DFT results

Q: What does HSE06-D3(BJ)//r2SCAN+rVV10 with a ωB97M-V cluster correction give for the reaction Si3H8(g) → Si2H5* + SiH3* (dissociative adsorption) at the two atoms of the upper terrace's last dimer (bare Si and bare Si) on otherwise H-terminated Si(001)-(2×1) with rebonded SB steps (4.73 nm² cell) (remark: r2SCAN+rVV10 missed its lab check on barriers)?
A: The relative energy of the transition state (zero = separated reactants) is 0.06 eV and the reverse activation barrier E_a(rev) is 2.87 eV.

Q: What does LAK on r2SCAN geometries give for a Ga atom (bonded to 4 O at 1.81 to 1.88 Å) in amorphous InGaZnO4 (defect-free, quenched sample 7) (remark: such values missed their lab check; a learned potential made the glass)?
A: The nuclear quadrupole coupling constant C_Q of ⁷¹Ga is 9.0 MHz.

Task: estimate the LDA result for rutile TiO2 with 2 Ti replaced by La and 1 oxygen vacancy in a supercell of 8 formula units (lowest arrangement found, (110) film at +2% biaxial strain, space group P1, the ideal rutile cell's axes a ≤ b) (remark: not checked against measurements; the rutile cell is partly reconstructed; for one orientation of the dopants; undoped rutile TiO2 comes out much too soft; includes local shifts around the defects).
Answer: mean Ti polar displacement ⟨u_a⟩ 0.027 angstrom, average polar displacement of Ti along b 0.020 angstrom, site-averaged Ti polar displacement δ_c 0.063 angstrom and ionic polarisation (point-charge model, formal valences) 10.2 μC/cm2

Task: estimate the r²SCAN result for W on Ga's site with added H near the interface of amorphous Al2O3 on amorphous InGaZnO4 (0.5 Å into the amorphous InGaZnO4 from interface 1) (remark: one site in one model; the passivant doesn't stay bonded at the defect; this method missed its lab check).
Answer: equilibrium O-H bond length, charge state +4 0.977 angstrom, O-H stretch harmonic vibrational frequency in the +4 charge state 3554 cm-1, anharmonic O-H stretch vibration wavenumber, q = +4 3347 cm-1, harmonic vibrational frequency of the O-D stretch, charge +4 2588 cm-1 and anharmonic fundamental O–²H stretch wavenumber, charge state +4 2478 cm-1

Q: What does r2SCAN+rVV10 give for the band of the bend of CH bonded to two C (mixed with the bend of CH bonded to two C and Cu; the 7th highest in wavenumber of 8 such; one mode per cell) at the reacting site after the step aniline → NHPh* + H* (aniline dissociates at a bond to H) on pristine Cu(111) (0.9 nm² cell) (remark: not checked against measurements; the product may have lower forms)?
A: The IR intensity per cell with the field normal to the surface is 0.5 km/mol.

Task: estimate the r2SCAN with a full core hole result for an O atom (neighbours Ga at 1.97 Å (which has 5 O), Zn at 2.12 Å (5 O), In at 2.19 Å (5 O), In at 2.23 Å (6 O)) in In-Ga-Zn oxide (amorphous, 4:1:1 metal atomic ratio) (defect-free, quenched sample 4, 1 eV broadening, energy scale calibrated to ZnO's measured peak) (remark: such values missed their lab check; a learned potential made the glass).
Answer: O K-edge onset energy (σ = 0.25 Mb) 531.61 eV, E_centroid (O K-edge XAS, 528–548 eV) 538.43 eV, O K-edge NEXAFS peak position (1st of 5) 532.9 eV, O K-edge photoabsorption peak location (no. 2 of 5) 534.5 eV, O K-edge absorption peak energy (3rd of 5 peaks) 536.0 eV and O K-edge XAS peak position (4th of 5 peaks) 538.8 eV

Q: What does r2SCAN+rVV10 give for the band of the symmetric stretch of H bonded to two Ga (mixed with the antisymmetric stretch of H bonded to two Ga; one mode per cell) at the reacting site after the step H2(g) → H* + H* (at an adatom and the nearest rest atom (bare Ga and bare Ga)) on clean GaN(0001)-2×2 with Ga adatoms (1.0 nm² cell) (remark: the product may have lower forms)?
A: The relative weight of the specified vibration in the band is 51 %.

Q: What does transition-state theory on ωB97M-V//r2SCAN+rVV10 give for the reaction Ru(tmm)(CO)3 → Ru(tmm)(CO)2* + CO (Ru(tmm)(CO)3 = tricarbonyl(trimethylenemethane)ruthenium) at a full inhibitor layer of butyltrihydroxysilane (bound by Si(nBu)(OH)3 + H* → SiC4H11O2* + H2O; 2.8 per nm²) on amorphous SiO2 with 4.1 OH per nm² (1.45 nm² cell, gas at 10 Pa) (remark: not checked against measurements; from a constrained structure, not a true saddle; one patch of a glass that a learned potential made; the slab has a lower form; with estimated vibrations)?
A: The log10 of the first-order rate constant for reaction of the adsorbed species, in s⁻¹, at 250 °C is -16.0.